Within PBE, trigonal potassium sodium chloride K<sub>2</sub>NaCl<sub>3</sub> (P-3m1) (+2.4% biaxial strain parallel to (0001), zero out-of-plane strain) is found to have an average nearest-neighbor distance of 3.090 Å, a shortest bond length from K to its first coordination sphere of 3.185 Å and a distance from K to its farthest first-shell neighbor of 3.189 Å. Within r2SCAN, rhombohedral Mn<sub>2</sub>OSe (R-3m) (remark: doubtful: it includes the strain energy of another functional's geometry) is found to have an enthalpy of formation of -1.06 eV/atom.